## γ′-Cu3Al, (010) top surface, in-plane current perpendicular to [100], single crystal, fully diffuse surfaces, setting with a < b
r²SCAN + a Boltzmann size-effect model results
remark: not checked against measurements; its bulk resistivity comes from a calculation that missed its lab check
thin-film resistivity at 295 K (5 nm thick): 13.9 μΩ cm
thin-film resistivity at 295 K (10 nm thick): 9.64 μΩ cm
thin-film resistivity at 295 K (20 nm thick): 7.30 μΩ cm